DFT results

r²SCAN+rVV10 predicts that the etch step (*N)2(*NH)Si(NH2) + HCl(g) → (*N)2(*NH)SiCl + NH3(g) (HCl replacing NH2) on amorphous Si₃N₄ with NH₂ and NH surface densities of 4.3 and 4.3 nm⁻² (Si site with initial Si-N bond lengths of 1.71, 1.71, 1.81 and 1.85 Å, cleavage of the 1.71 Å bond, 1.16 nm² surface cell) (remark: not checked against measurements; a proton is already shared or passed in the adsorbed state; one patch of a glass that a learned potential made; one site of one small amorphous model; the surface is metastable, as it has a lower form) has a ΔE_ads prior to reaction (< 0 when bound) of -1.19 eV. rev-vdW-DF2//r²SCAN+rVV10 gives the etch step (*Si)SiF3 + Cl(g) → *Si• + SiClF3(g) (Cl• breaking the last Si-Si back bond; once the site has reacted with 2 F2) on Si(110) with one F on each top Si atom (1.25 nm^2 surface supercell) (remark: not checked against measurements; without the halogen atom's spin-orbit coupling) a ΔE_ads before reaction (negative if bound) of -0.20 eV, a ΔE (separated reactants → separated products) of -3.44 eV and an energy of the adsorbed product state with respect to the separated reactants of -3.66 eV. RPBE//r²SCAN+rVV10 gives the reaction O-V(NMe2)3* + H2O → O-V(NMe2)2(OH)* + HNMe2 (co-reactant's ligand exchange; following O-H* + V(NMe2)4 → O-V(NMe2)3* + HNMe2; the grafted V is bonded to one O of the surface) on α-cristobalite SiO₂(101) terminated by 4.9 non-geminal single silanol groups per nm² (periodic surface cell, 1.63 nm²) (remark: not checked against measurements; the reference surface isn't in its lowest form; the reference surface relaxed to a lower form) an adsorption energy of the reactant before it reacts (negative values mean binding) of -0.08 eV, an energy of the separated products relative to the separated reactants of -0.44 eV, a reaction energy for the lowest-energy site found, between separated reactants and separated products of -0.78 eV, a pre-desorption reaction energy, from separated reactants to adsorbed products of -0.17 eV and an energy needed to release the adsorbed product into the gas phase of -0.27 eV. RPBE//r²SCAN+rVV10 predicts that the etch step Br(g) → Br (on the site's own Ge), with none of the surface's bonds parted (the first reaction of Br• near the Ge-Ge dimer bond of (*Ge)2(*GeCl)GeCl) on Ge(100)-(2×1) surface with every surface dimer terminated by one Cl per atom (1.28 nm^2 surface supercell) (remark: not checked against measurements; without the halogen atom's spin-orbit coupling) has a ΔE_ads before reaction (negative if bound) of -0.01 eV.